the gas-phase dissociative electron attachment e⁻ + InEt2Cl → InEtCl⁻ + C2H5 was studied in ωB97M-V//ωB97X-D3(BJ) (remark: not checked against measurements), where its thermochemical threshold energy at 0 K equals 0.37 eV.

Within ωB97M-V//ωB97X-D3(BJ), the gas-phase dissociative electron attachment e⁻ + Ga(allyl)Me → GaMe + allyl⁻ (remark: not checked against measurements) is found to have a thermochemical threshold energy at 0 K of 0.24 eV.

the reaction Ir(SiH3)(CO)(g) + e⁻ → Ir(CO)⁻(g) + SiH3(g) was studied in B2GP-PLYP-D3(BJ)//ωB97X-D3(BJ) (remark: not checked against measurements), where its thermochemical threshold energy at 0 K equals 1.54 eV.

Within r²SCAN-D4//ωB97X-D3(BJ), the gas-phase dissociative ionization e⁻ + GaMe2Ph → GaMe2⁺ + Ph + 2 e⁻ (remark: not checked against measurements) is found to have a thermochemical threshold energy at 0 K of 9.46 eV.